## Ba2Cd2Au4LiZn [C222]
DFT (LDA) results
remark: doubtful
density of states within about 0.2 eV of the Fermi level: 0.428 states/eV per atom

## monoclinic Ti2SSe3 [Pm, #6], under uniaxial strain of +1.5% in the [100] direction
BEEF-vdW results
density of states within about 0.2 eV of the Fermi level: 0.249 states/eV per atom
energy relative to the unstrained cell: 0.002 meV/atom
uniaxial stress, positive in tension: 0.168 GPa

## rhombohedral AlZnPdBa [R3m, #160]
WC results
density of states within about 0.2 eV of the Fermi level: 0.728 states/eV per atom
mean Fermi velocity: 4.852 10⁵ m/s

## tetragonal Zn2NiSi [I-4m2, #119]
DFT (r2SCAN) results
density of states within about 0.2 eV of the Fermi level: 0.470 states/eV per atom
mean Fermi velocity: 5.822 10⁵ m/s

## Hf2W [C2/m]
DFT (r2SCAN) results
density of states within about 0.2 eV of the Fermi level: 1.172 states/eV per atom
shear modulus (Hill average): 61.06 GPa
Young's modulus (Hill average): 159.9 GPa
Poisson's ratio (Hill average): 0.310
longitudinal speed of sound in a polycrystal: 3.831 km/s
transverse speed of sound in a polycrystal: 2.012 km/s

## tetragonal TiHfSi [P4/nmm, #129]
DFT (PBEsol) results
density of states within about 0.2 eV of the Fermi level: 0.797 states/eV per atom
shear modulus (Hill average): 69.54 GPa
Young's modulus (Hill average): 180.3 GPa
Drude plasma energy (mean over directions): 3.856 eV
Drude plasma energy (in the basal plane): 4.163 eV
Drude plasma energy (along c): 3.151 eV

## hexagonal WC [P-6m2]
DFT (PBEsol) results
density of states within about 0.2 eV of the Fermi level: 0.147 states/eV per atom

## rhombohedral Sn2AsS [R-3m, #166]
WC results
density of states within about 0.2 eV of the Fermi level: 0.528 states/eV per atom